First-principles data

sinoite (Si2N2O), vacancy–H complex (v_O–H_i), most stable geometry for each charge state by HSE (remark: not checked against measurements) → transition level above valence band (-1/-2) 6.42 eV, pressure coefficient of the transition level's height above the valence band (-1/-2) 31 meV/GPa, pressure coefficient of the transition level's depth below the conduction band (-1/-2) 27 meV/GPa
interstitial O in a non-crystalline In-Ga-Zn mixed oxide (In:Ga:Zn = 1:3:2 by moles of metal), settles as a peroxide anion when the defect charge is 0, O coordination 1.87 Å (Ga) and 2.07 Å (Zn), partner O coordination 2.19 and 2.25 Å (both In) by r²SCAN (remark: a learned potential made the glass; not checked against measurements, and a related check on crystals missed; one site in one model) → transition level above valence band (0/-2) 0.46 eV
substitutional Cr on the Mo site next to S vacancy in freestanding 2H-MoS2 monolayer by r2SCAN+rVV10 with spin–orbit coupling (remark: such values missed their lab check) → transition level above valence band (-1/-2) 2.42 eV, transition level below conduction band (-1/-2) -0.70 eV, transition level relative to the vacuum level (-1/-2) -3.70 eV
4H-SiC, Ta-for-Si substitution (TaSi), Wyckoff 2a site, 4-fold coordinated by C, mean neighbour distance 1.88 Å by r2SCAN with HSE06 band edges + a polaron self-interaction correction (remark: spin-orbit coupling matters here, and is left out; less sure for a partly filled d or f shell; the host's gap may be too narrow) → transition level above valence band (+1/0) 2.34 eV, transition level below conduction band (+1/0) 0.80 eV
HfSiO4 (I41/amd, #141), La-for-Hf substitution (LaHf), most stable geometry for each charge state by HSEsol (remark: not checked against measurements) → transition level above valence band (0/-1) 0.48 eV, pressure coefficient of the transition level's height above the valence band (0/-1) -2 meV/GPa, pressure coefficient of the transition level's depth below the conduction band (0/-1) 25 meV/GPa
an extra Cu atom in amorphous HfSiO4, mean over cells' lowest sites by r²SCAN (remark: not checked against measurements; a learned potential made the glass; a charge between them is left out, as it didn't stay on the guest) → transition level above valence band (+1/-1) 3.63 eV
α-Al2O3, Ru-for-Al substitution (RuAl), total spin moment of 2 μB in the -3 charge state and 1 μB in the -4 charge state, with a metastable structure in the -3 charge state by r²SCAN (remark: one charge is never the lowest (negative U); an unsure charge correction; this method missed its lab check) → transition level above valence band (-3/-4) 6.95 eV, transition level below conduction band (-3/-4) 0.20 eV
wurtzite GaN (P63mc), Cd on Ga's site next to Si on Ga's site, net spin 1 μB at charge +1 and 0 μB at charge 0 by HSE → transition level above valence band (+1/0) 0.11 eV, transition level below conduction band (+1/0) 3.11 eV